First-principles data

- a-Mo45Si30C25, amorphized by a melt-quench cycle: DFT-PBEsol (remark: some light atoms bonded to each other; a learned potential made the glass) density 7.17 g/cm³
- Al2O3 on (110) In0.5Ga0.5As, Al atom (bonded to 1 F at 1.74 Å and 4 O at 1.82 to 1.89 Å; bonded to the added F; 2.4 Å into the amorphous Al2O3 from the interface) at an As dangling bond (backed by two Ga and one In) with added F (charge 0; 0.3 Å into the amorphous Al2O3 from the interface) in a stack: DFT-HSE06 (remark: one small model of the interface; the alloy is an ordered stand-in; the passivant doesn't stay bonded at the defect; the defect has rebonded away from its first site) intrinsic-atomic-orbital (IAO) charge of Al (ground state) 1.36 e
- HfZrO4 [Pc], defect pair of the O vacancy and Sc at the Hf position (V_O–Sc_Hf), polar orthorhombic phase, Hf and Zr in alternate (001) planes, charge 0, spin 1/2, on the O site with 2 Hf and 1 Zr at a mean 2.11 Å, about C1 symmetry, nucleus: Hf with 6 O at 2.02 to 2.22 Å, 3.61 Å from the atom with the most spin: DFT-HSE06 net spin on the atom (in its Voronoi cell) 0.155 electrons, net s spin on the atom (in its PAW sphere) 0.002 electrons, net p spin on the atom (in its PAW sphere) 0.005 electrons, net d spin on the atom (in its PAW sphere) 0.054 electrons
- monoclinic HfO2, defect pair of Si at the Hf position and Sc at the Hf position (Si_Hf–Sc_Hf), charge -1, atom: O with 1 Si at 1.63 Å, 1 Hf at 2.04 Å and 1 Sc at 2.17 Å, 1.6 Å from the defect: DFT-r2SCAN Bader charge of O (ground state) -1.48 e, change in the Bader charge of O (from the perfect crystal) -0.19 e
- interstitial H in amorphous In-Ge oxide (In:Ge = 5:1): HSE06 + transition-state theory with r²SCAN prefactors (remark: a learned potential made the glass; the activation energy is too high, to judge by measurements on In-Ga-Zn oxides) standard deviation over samples of the activation energy of the defect's diffusivity (charge +1, 100 to 400 °C) 0.19 eV
- GaAl3P4 [P-43m], W at the Al position (W_Al), alloy with ordered site occupancies: DD-RSH-CAM distance from the W atom to its nearest neighbour, P (charge +2) 2.33 Å, displacement of the W atom from the lattice site (charge +2) 0.02 Å, distance from the W atom to its nearest neighbour, P (charge 0) 2.36 Å, displacement of the W atom from the lattice site (charge 0) 0.01 Å, distance from the W atom to its nearest neighbour, P (charge -1) 2.34 Å, displacement of the W atom from the lattice site (charge -1) 0.01 Å
- rock salt Zn0.67Mg0.33O with Sc on 12.5% of the cation sites and compensating vacancies on 6.25% of the cation sites, stress-free, one quasi-random Zn23Mg16Sc6O48 cell: DFT-r2SCAN (remark: not checked against measurements) lattice constant a 4.274 Å
- HCl* → Cl* + H* on RhAl(110) (Al/Rh-terminated) with 6.9 Cl/nm² preadsorbed, simulation cell of 1.01 nm² in the surface plane: optB88-vdW//rev-vdW-DF2 (remark: the same calculation in rev-vdW-DF2 missed its lab check on clean surfaces' barriers; the clean surface's value is doubtful) energy of the transition state less that on the clean surface, both relative to the gas 0.09 eV
- BN monolayer on a polar CuInP2Se6 monolayer, √7×√7 on 1×1, rotated 19°, polar layer strained to match, dipole switched from pointing away from BN to pointing toward it: optB86b-vdW (remark: not checked against measurements; sensitive to the choice of valence shells) change in energy -0.96 meV/Å²
- InAlP2 [P-4m2], Na at an interstitial site (Na_i), atoms exchanged with reservoirs of the pure elements: r²SCAN with HSE06 band edges (remark: a lower state may be missing; not checked against measurements) formation energy with Fermi level in mid gap 0.60 eV, most stable charge with Fermi level in mid gap 1 e
- clean anatase TiO2(101) surface, surface O atom (bonded to 3 Ti, and to Al of the adsorbate; 1.2 Å below the adsorbate-free surface's top heavy atom) beside the adsorbed product of the step AlMe2* → AlMe* + Me* (earlier: AlMe3 monomer dissociates at its bond to Me), areal coverage of 0.86 per square nanometer: HSE06 ΔSCF on r²SCAN+rVV10 geometries (remark: its lab check passed, but had no case like this; the product may have lower forms) core-level O 1s binding energy (from the vacuum level of the adsorbate-free surface, calibrated to one measured line) 536.31 eV, core-level O 1s binding-energy shift (relative to the substrate's own line) 0.67 eV
- bilayer of GaSe-type GaInS2 (S-Ga-In-S from the bottom) on ZrS2 in AbC CbbC stacking, atomic planes listed from the bottom, A/B/C for anions, layers strained to share one in-plane unit cell: rev-vdW-DF2 (remark: not checked against measurements) energy relative to AbC AccA stacking 69.80 meV per unit cell, interlayer spacing between the facing atomic planes 3.578 Å, electrostatic potential step (vacuum above minus below) -208.8 mV
- antipolar orthorhombic ZrO2 (Pbca) with 12.5 cat.% Y, 6.25 cat.% Ge and charge-compensating oxygen vacancies (3.12% of O sites), cell and ions relaxed to zero stress, single Zr26Y4Ge2O62 SQS cell: HSE06 on r²SCAN+rVV10 geometries (remark: not checked against measurements; the polar phase is strongly distorted) energy relative to the polar Pca21 phase 8.9 meV per formula unit
- the reaction Ta(CH3O)2(NH2)* → Ta(CH3O)2* + NH2* on N-terminated ε-TaN(10-11): harmonic transition-state theory on RPBE//rev-vdW-DF2 log10 of the forward rate constant in s⁻¹ (200 °C) 9.0, log10 of the forward rate constant in s⁻¹ (300 °C) 9.9, log10 of the forward rate constant in s⁻¹ (400 °C) 10.5, log10 of the backward rate constant in s⁻¹ (300 °C, per site at unit coverages) 4.2
- an O vacancy near the interface of amorphous SiO2 on β-Ga2O3(010), 1.5 Å into the amorphous SiO2 from interface 1, at a site bonded to 2 Si: DFT-HSE06 (remark: one site in one model) net spin moment (charge state +1) 1 μB, shortest distance across the vacancy, Si-Si (charge state +1) 4.10 Å, largest Hirshfeld spin of one atom, on Si (charge state +1) 0.65 μB
- amorphous mixed oxide of indium, gallium and zinc in the atomic proportions 2:1:1, O atom (bonded to 3 In and 1 Zn; 3.20 Å from the defect) at an O vacancy (charge +2; the missing O was bonded to 1 In, 2 Ga and 1 Zn; nearest metals Ga at 2.1 Å, Ga at 2.3 Å, In at 2.7 Å, Ga at 3.0 Å and Zn at 3.0 Å): DFT-r2SCAN (remark: such values missed their lab check; a learned potential made the glass; includes a lasting rearrangement of the glass) quadrupole coupling C_Q of ¹⁷O 4.77 MHz, field-gradient asymmetry η 0.20
- NbB2 [P6/mmm], vacancy-mediated migration of In, occupying the Nb lattice site, associated with a missing Nb atom: PBEsol on r²SCAN geometries (remark: not checked against measurements) solute-vacancy binding energy (positive if they attract) 0.18 eV
- amorphous mixed oxide of indium, gallium and zinc in the atomic proportions 3:1:1, In atom (bonded to 6 O; 3.71 Å from the defect) at an O vacancy holding one H (charge +1; as H on metal; the missing O was bonded to 2 In and 2 Zn; nearest metals Zn at 1.7 Å, Zn at 1.8 Å, In at 2.5 Å, In at 2.7 Å and Zn at 3.6 Å): DFT-r2SCAN (remark: such values missed their lab check, which had only other elements; a learned potential made the glass) quadrupole coupling C_Q of ¹¹⁵In 171 MHz, field-gradient asymmetry η 0.71
- wurtzite GaN [P63mc], interstitial Ir, charge +3, atom: Ir with 6 N at 2.17 to 2.22 Å and 6 Ga at 2.33 to 2.78 Å, part of the defect: DFT-r2SCAN Bader charge of Ir (ground state) 0.71 e
- amorphous mixed oxide of indium, gallium and zinc in the atomic proportions 1:2:1, O atom (bonded to 1 In, 1 Ga and 1 Zn; 3.75 Å from the defect) at interstitial H (charge -1; as a hydroxyl; nearest metals Zn at 2.2 Å, Ga at 2.2 Å, In at 2.7 Å, Zn at 2.8 Å and Ga at 3.1 Å): DFT-r2SCAN (remark: not checked against measurements; a learned potential made the glass; metals trap two of the electrons, and in HSE06 such forms are almost never as stable as charge +1; without the cell's charged background, about 0.2 eV higher per unit of positive charge; with the core hole its sign may differ) initial-state O 1s binding-energy shift (relative to its element's mean in the defect-free film) 0.01 eV, initial-state O 1s binding-energy shift (relative to the same atom without the defect) 0.03 eV
- amorphous Ga2O3, O atom (bonded to 2 Ga; to 3 Ga without the defect; 3.00 Å from the defect) at an O vacancy holding two H (charge +2; as one H on metal and a hydroxyl; the missing O was bonded to 3 Ga; nearest metals Ga at 1.8 Å, Ga at 1.9 Å, Ga at 2.3 Å, Ga at 3.0 Å and Ga at 3.7 Å): LAK on r²SCAN geometries (remark: such values missed their lab check; a learned potential made the glass) quadrupole coupling C_Q of ¹⁷O 4.27 MHz
- amorphous In-Zn mixed oxide with a molar In-to-Zn ratio of 1:1, In atom (bonded to 5 O; 2.55 Å from the defect) at interstitial H (charge -1; as a hydroxyl; nearest metals In at 2.6 Å, Zn at 2.6 Å, In at 2.6 Å, In at 2.9 Å and Zn at 2.9 Å): DFT-r2SCAN (remark: such values missed their lab check, which had only other elements; a learned potential made the glass; metals trap two of the electrons, and in HSE06 such forms are almost never as stable as charge +1; includes a lasting rearrangement of the glass) quadrupole coupling C_Q of ¹¹⁵In 276 MHz, field-gradient asymmetry η 0.55
- C diffusion along the coherent interface of Rh(111) with Ru(0001), commensurate 1:1 supercell, rotated 0°, with Ru strained -0.6%/-0.6%: DFT-r2SCAN (remark: this method missed its lab check; an idealized interface) energy of the substitutional C above the most stable state of C there 1.35 eV, energy of the interstitial C above the most stable state of C there 0.00 eV
- chlorinated α-Al2O3 (0001) surface with 5.1 terminal Cl and 5.1 bridging OH per nm², reaction O-H* + SiCl4 → O-SiCl3* + HCl (first ligand exchange), periodic cell with a 1.37 nm² cross section: transition-state theory on rev-vdW-DF2//r²SCAN+rVV10 (remark: r2SCAN+rVV10 missed its lab check on barriers) log10 of the rate constant of crossing the barrier in s⁻¹ (from the adsorbed state, 300 °C) -13.6, log10 of the rate constant of crossing the barrier in s⁻¹ (from the adsorbed state, 400 °C) -10.0
- amorphous mixed oxide of indium, gallium and zinc in the atomic proportions 1:3:2, O atom (of a hydroxyl; neighbours Ga at 1.95 Å (which has 4 O), Zn at 2.00 Å (5 O), Zn at 2.22 Å (4 O); H at 1.003 Å; 1.0 Å from the defect) at interstitial H (charge +1; as a hydroxyl; nearest metals Ga at 2.3 Å, Zn at 2.4 Å, Zn at 2.5 Å, Zn at 2.7 Å and Ga at 2.9 Å), broadened by 1 eV, energy scale aligned to the experimental peak of ZnO: r²SCAN with a full core hole (remark: not checked against measurements; a learned potential made the glass; includes a lasting rearrangement of the glass) peak cross-section of the O K-edge absorption (1st of 3 peaks) 1.37 Mb, peak cross-section of the O K-edge absorption (2nd of 3 peaks) 1.11 Mb, peak cross-section of the O K-edge absorption (3rd of 3 peaks) 0.55 Mb
- hydroxylated bixbyite-phase Y2O3(111) with 3.1 × 10¹⁴ bridging OH per cm², band of the symmetric C-H stretch of CH3 bonded to Si (3 modes per cell) at the reacting site after the step O-H* + SiMe3(NMe2) → O-SiMe3* + HNMe2, lateral cell size 1.9 nm²: rev-vdW-DF2 (remark: the product may have lower forms) mean length of the stretching bonds 1.106 Å
- SiO2 on Si0.5Ge0.5(001) strained to Si, Si dangling bond (backed by two Si and one Ge, a centre of the Pb family) near the interface, 0.9 Å into the Si0.5Ge0.5 from interface 1, total charge 0, reaction: Si-H + H′2 → Si-H′ + HH′: DFT-r2SCAN (remark: one path at one site in one model; the products have a lower arrangement; the same calculation in HSE06 missed its lab check) reverse barrier 2.39 eV, reaction energy (final less initial state) 0.09 eV
- SiO2/4H-SiC(11-20) interface, O atom (bonded to 3 Si at 1.67 to 1.79 Å; bonded to the added Si; 1.3 Å into the amorphous SiO2 from the interface) at Si on C's site (charge +2; 0.3 Å into the 4H-SiC from the interface) in a stack: PBEsol ΔSCF on HSE06 geometries (remark: atoms' shifts narrowly missed their lab check; one small model of the interface; includes a wider rearrangement of the stack; atoms move off their sites) core-level O 1s binding-energy shift (relative to the mean line inside the amorphous SiO2 without the defect) 1.62 eV, initial-state part of the O 1s shift (relative to the mean line inside the amorphous SiO2 without the defect) 2.60 eV, final-state (screening) part of the O 1s shift (relative to the mean line inside the amorphous SiO2 without the defect) -0.98 eV
- amorphous In-Zn mixed oxide with a molar In-to-Zn ratio of 2:1, In atom (bonded to 6 O; 3.82 Å from the defect) at an O vacancy holding one H (charge -1; as H on metal; the missing O was bonded to 3 In; nearest metals In at 1.9 Å, In at 2.0 Å, In at 2.7 Å, Zn at 3.0 Å and Zn at 3.1 Å): DFT-r2SCAN (remark: such values missed their lab check, which had only other elements; a learned potential made the glass; it may ionize in a larger cell; metals trap two of the electrons, and in HSE06 such forms are almost never as stable as charge +1) quadrupole coupling C_Q of ¹¹⁵In -94 MHz, field-gradient asymmetry η 0.22
- 3C-SiC, defect pair of B at the C position and B at the C position (B_C–B_C), 3C polytype, charge -1, spin 1/2, about C2v symmetry, nucleus: Si with 3 C at 1.89 to 1.90 Å and 1 B at 1.92 Å, 1.92 Å from the atom with the most spin, mean of 4 alike: PBEsol on HSE06 geometries (remark: the isotropic part lacks core polarization) isotropic ²⁹Si hyperfine coupling a 10.6 MHz, axial ²⁹Si hyperfine coupling b (A∥ = a + 2b) 0.22 MHz
- amorphous In-Ga-Zn oxide (In:Ga:Zn = 1:4:1), O atom (bonded to 2 Ga and 1 Zn at 1.79 to 1.96 Å), defect-free, quenched sample 7: HSE06 on r²SCAN geometries (remark: such values missed their lab check; a learned potential made the glass) quadrupole coupling C_Q of ¹⁷O 5.37 MHz
- pristine (0001) face of beta-Si3N4, band of the rock of CH3 bonded to N (mixed with the antisymmetric N-C stretch of CH3 bonded to N; the 3rd highest in wavenumber of 3 such; one mode per cell) at the reacting site after the step SiMe3(NMe2) → SiMe3* + NMe2*, lateral cell size 1.5 nm²: DFT-PBEsol (remark: not checked against measurements; the product may have lower forms) infrared intensity (per cell, field normal to the surface) 0.6 km/mol